Computed values

* Sc2H2ClBr3 [#156], tellurium at the bromine position (Te_Br) (site 3 of 3), 1 in 12: optB88-vdW (remark: doubtful: the moment doesn't fit the electron count, so bands are partly filled on this k-mesh) net spin moment of the cell 0.778 μB, largest spin moment on one atom 0.460 μB
* MnBi2GeS6 [#146], magnesium at the bismuth position (Mg_Bi) (site 1 of 2), 1 in 6: r2SCAN+rVV10 (remark: not the ground state; doubtful: the moment doesn't fit the electron count, so bands are partly filled on this k-mesh) net spin moment of the cell 10.32 μB, largest spin moment on one atom 4.119 μB